DFT results

With DFT (PBE), we obtain for Sn substituting for Ge (site 1 of 2) in GeSi6 (space group P1) (1 in 4) (remark: doubtful: it includes the strain energy of another functional's geometry) a substitutional energy of 0.52 eV.

With DFT (PBEsol), we obtain for the (112̄0) surface plane of Li₂SbNbO₆ (space group R3̄, No. 148) (5.1-Å-thick slab) an EA of 4.07 eV.

With PBE+D3(BJ), we obtain for a neutral Taᵢ center in palladium tantalum niobium sulfide PdTaNbS₆ (space group Cm, No. 8) (supercell size: 27 atoms) a DOS near E_F (about ±0.4 eV) of 0.302 states/eV per atom.

With DFT (PBEsol), we obtain for a neutral Ti_Se center in titanium selenide TiSe (space group Pnma, No. 62) (supercell size: 32 atoms) an average nearest-neighbor outward relaxation at the defect site of 0.033 angstrom and a largest displacement of a host atom of 0.151 angstrom.

In the lab, Ir (Fm-3m) shows a vacancy formation energy of 1.97 eV. Calculations on a neutral Ir vacancy in fcc Ir (space group Fm-3m) (27-atom cell, from the pure elements) with GFN1-xTB (tight binding) yield a formation energy E_f of -0.51 eV.

Calculations on the (010) surface plane of ordered Hf₀.₅Ti₀.₅Si (space group Pmc2₁, No. 26) (10.2-Å-thick slab) with vdW-DF-cx (remark: doubtful: it includes the strain energy of another functional's geometry) yield a surface energy γ of 2.77 J m⁻².

With DFT (PBE), we obtain for the (110) surface plane of intermetallic Mo₂CoNi (space group Pmmm, No. 47) (4.3-Å-thick slab) a DOS near E_F (about ±0.2 eV) of 1.318 states/eV per atom.

Measurements on CrO3 (Ama2) find an optical gap of 2.0 eV (crystalline). Calculations on the chromium oxide CrO₃ (space group Ama2, No. 40) with r²SCAN0 yield a calculated largest spacing between adjacent energy levels near the Fermi level of 4.405 eV and a calculated HOMO-LUMO energy gap ΔE_HL of 4.405 eV.

Calculations on the (100) surface plane of GeTiO₄ (space group P4̄2₁m, No. 113) (9.1-Å-thick slab) with DFT (PBE) yield a calculated band gap of 2.10 eV.

With SevenNet-l3i5 (machine-learned potential), we obtain for the potassium scandium oxide KScO₂ (space group R3̄m, No. 166) a formation energy per atom of -2.77 eV per atom.

With PET-OMat-S+D3(BJ) (machine-learned potential), we obtain for the (0001) surface of alpha-quartz GeO2 (space group P3121) (9.4 Å film) a surface energy γ of 1.19 J m⁻².

With DFT (PBEsol), we obtain for ordered Zr₀.₅Ti₀.₅GeSi (space group C2, No. 5) a DOS near E_F (about ±0.2 eV) of 0.345 states/eV per atom.

Calculations on a (010) film of platinum nickel silicide PtNiSi₂ (film thickness ~12 Å, plane indexed on the ordered lattice, Ir replacing the outermost Pt atoms) with DFT-LDA yield a DOS near E_F (about ±0.2 eV) of 0.358 states/eV per atom.

With PET-OMat-S (machine-learned potential), we obtain for the ruthenium nickel silicide Ru₂Ni₃Si₁₀ (space group Immm, No. 71) an atomic volume of 14.1 Å3/atom.

With r²SCAN+D3(BJ), we obtain for Tl₆Al₂Ga₄S₃Se₉ (space group Cm, No. 8) a formation energy per atom of -0.46 eV per atom.

With r2SCAN meta-GGA, we obtain for a sheet of Si₃H an EA of 3.62 eV.

Calculations on the (100) surface plane of LaAgOS (space group P4/nmm, No. 129) (4.1-Å-thick slab) with DFT (PBEsol) (remark: doubtful: it includes the strain energy of another functional's geometry) yield a surface energy γ of 0.88 J m⁻².

With DFT (PBE), we obtain for F substituting for O (4-fold site) in Sr2RuHfO6 (space group I4/m) (16.7% F) (remark: doubtful: the average over energy may be far from the value at the Fermi level itself, and can even change the other way) a DOS near E_F (about ±0.4 eV) of 0.307 states/eV per atom and a spin polarization ratio near the Fermi energy of -70.92 %.

Calculations on the (110) surface plane of yttrium indium nitride YInN₂ (space group P4/mmm, No. 123) (9.5-Å-thick slab) with DFT (PBE) (remark: doubtful) yield a DOS near E_F (about ±0.2 eV) of 0.053 states/eV per atom.

With optB88-vdW, we obtain for a neutral Cᵢ center in YCI (space group C2/m, No. 12) (supercell size: 24 atoms) a DOS near E_F (about ±0.4 eV) of 0.158 states/eV per atom.

With PBE+D3(BJ), we obtain for a sheet of Ga2SeS (space group R3m) (1 layer) (remark: doubtful) an ionization potential (IP) of 5.90 eV.

With PBE+D3, we obtain for a neutral Ge_Sn center (site 2 of 2) in ordered Sn₀.₇₅Ge₀.₂₅O₂ (space group Immm, No. 71) (supercell size: 24 atoms) a calculated largest spacing between adjacent energy levels near the Fermi level of 0.715 eV and a calculated HOMO-LUMO energy gap ΔE_HL of 0.715 eV.

In the lab, SiC (hexagonal, P63mc) shows a mean surface energy of 3 J/m². With PBE+rVV10L, we obtain for the (101̄0) surface plane of SiC (space group P6₃/mmc, No. 194) (4.9-Å-thick slab) (remark: doubtful: it includes the strain energy of another functional's geometry) a surface energy γ of 2.94 J m⁻².

Calculations on a sheet of platinum sulfide PtS₂ with DFT (PBE) yield an ionization potential (IP) of 6.34 eV.